formula & space group & method & result \\
\hline
Ga2S3 & R-3m & HSE06 with spin-orbit coupling where it matters, at 300 K & m*_DOS,h (HSE06) 4.32 m0; HSE06 electron DOS mass 0.59 m0 \\
Ga2CaN2 & R-3m, No. 166 & HSE06 with spin-orbit coupling where it matters, at 300 K & m*_DOS,h (HSE06) 0.74 m0 \\
InS & C2/m, No. 12 & HSE06 with spin-orbit coupling where it matters, at 300 K & m*_DOS,h (HSE06) 0.98 m0 \\
Si4BC4P & R3m & HSE06 with spin-orbit coupling where it matters, at 300 K & m*_DOS,h (HSE06) 1.39 m0 \\